Calculated properties

## step from cyclo[C(C(CH)(CH3))CHCHC(CH3)CHCH]* and O* (initial state) to cyclo[C(C(CH)(CH3))CHCHC(CH2)CHCH]* and OH* (final state) on the Ru(10-11) facet
optB88-vdW//rev-vdW-DF2 results
remark: not checked against measurements
reaction energy relative to isolated adsorbed species, without coadsorbate interactions: 0.17 eV

## BHF* → BF* + H* on Mo(111)
optB88-vdW//rev-vdW-DF2 results
remark: not checked against measurements
reaction energy relative to isolated adsorbed species, without coadsorbate interactions: -0.16 eV